Calculated properties

Q: What does HISS give for V_O near the HfO$_2$/Si(001) interface (3.2 Å from the lower Si(001) interface (interface 2) into the amorphous HfO$_2$, bonded to 3 Hf atoms) (remark: one site in one model; not converged with the cell's size; a lower structure may be missing; the same calculation in HSE06 missed its lab check)?
A: The ε(+2/+1) − E$_{VBM}$, Si is 0.41 eV.

Q: What does r2SCAN meta-GGA give for an O vacancy near the interface of La-doped HfO2/SiO2 on Si(001) (0.2 Å into the amorphous HfO2 from interface 2, the first interface of SiO2 with HfO2) (remark: one site in one model; one charge is only metastable; includes a wider rearrangement of the stack; a lower structure may be missing; the same calculation in HSE06 missed its lab check)?
A: The ε(+2/+1) − E$_{VBM}$, Si is 1.91 eV and the ε(+2/0) − E$_{VBM}$, Si is 1.18 eV.

Task: estimate the HISS result for a trivalent silicon defect bonded to three oxygen atoms near the SiO$_2$/Si(110) interface in model 2 (depth in a-SiO$_2$ = 3.5 Å, relative to interface 1) (remark: one site in one model; not converged with the cell's size; the same calculation in HSE06 missed its lab check).
Answer: ε(+1/0) − E$_{VBM}$, Si 0.90 eV

Q: What does HSE06 hybrid DFT give for interstitial H near the interface of Si3N4 on Si(001) (0.5 Å into the Si from interface 1, bonded to 1 N at charge +1, bonded to 1 Si at charge -1) (remark: one site in one model; its depth differs with its charge; this method missed its lab check)?
A: The ε(+1/-1) − E$_{VBM}$, Si is 0.92 eV, the (+1/-1) charge transition level below the CBM of Si is 0.21 eV, the defect level (+1/-1) above E$_V$ of a-Si$_3$N$_4$ is 2.43 eV and the E$_{CBM}$(a-Si$_3$N$_4$) − ε(+1/-1) is 2.01 eV.

Q: What does HISS give for a Si dangling bond (backed by three Si, a centre of the Pb family) near the interface of Si$_2$N$_2$O/Si(001) interface (in the silicon, 0.9 Å away from interface 1) (remark: one site in one model; the same calculation in HSE06 failed its lab check)?
A: The ε(+1/0) − E$_{VBM}$, Si is 0.19 eV and the ε(0/-1) − E$_{VBM}$, Si is 1.40 eV.

Task: estimate the HSE06 hybrid DFT result for interstitial O near the Si$_4$O$_5$N$_2$/Si(001) interface (5.0 Å into the amorphous Si4O5N2 from interface 2, bonded to 1 N + 1 Si at charge 0, bonded to 2 Si at charge -2) (remark: one site in one model; a metastable level; not converged with the cell's size; its depth differs with its charge; this method missed its lab check).
Answer: ε(0/-1) − E$_{VBM}$, Si 0.71 eV, (0/-1) charge transition level below the CBM of Si 0.42 eV, defect level (0/-1) above E$_V$ of a-Si$_4$O$_5$N$_2$ 3.08 eV, E$_{CBM}$(a-Si$_4$O$_5$N$_2$) − ε(0/-1) 2.93 eV, ε(-1/-2) − E$_{VBM}$, Si 0.41 eV and (-1/-2) charge transition level below the CBM of Si 0.72 eV

Q: What does r2SCAN meta-GGA give for a near-interface Si dangling bond with three Si neighbours in ZrO$_2$/SiO$_2$/Si(001) (in the silicon layer, 0.7 Å away from interface 4 with SiO$_2$, bottom (001) face) (remark: one site in one model; one charge is only metastable; a lower electronic state wasn't relaxed; the same calculation in HSE06 failed its lab check)?
A: The ε(+1/0) − E$_{VBM}$, Si is -0.21 eV.

Q: What does TASK give for a near-interface Si dangling bond with three Si neighbours in Hf$_{0.5}$Zr$_{0.5}$O$_2$/SiO$_2$/Si(001) (in the silicon layer, 0.7 Å away from interface 4 with SiO$_2$, bottom (001) face) (remark: one site in one model; the same calculation in HSE06 failed its lab check)?
A: The ε(0/-1) − E$_{VBM}$, Si is 0.63 eV.

Task: estimate the HISS result for a Si dangling bond (backed by two Si and one O) with P in place of the Si near the interface of Al2O3 on Si(001) (0.6 Å deep in Si, interface 1, top Al$_2$O$_3$/Si(001) interface) (remark: one site in one model; one charge is only metastable; the same calculation in HSE06 missed its lab check).
Answer: ε(+1/0) − E$_{VBM}$, Si -0.11 eV